Calculated properties

Compound, Case, Method, Remark, Initial-state O 1s binding energy relative to the average for oxygen in the defect-free film [eV], Initial-state O 1s core-level binding energy shift relative to the same atom in the defect-free structure [eV]
amorphous InGaZnO₄ with a low mass density of 4.75 g cm⁻³, "O atom (bonded to 3 In and 1 Zn; 3.98 Å from the defect) at an O vacancy holding two H (charge 0; as two H on metals; the missing O was bonded to 2 In and 1 Ga; nearest metals Ga at 1.7 Å, In at 2.0 Å, In at 2.4 Å, Ga at 3.3 Å and Zn at 3.8 Å)", r²SCAN, not checked against measurements; a learned potential made the glass; with the core hole its sign may differ, 0.03, 0.04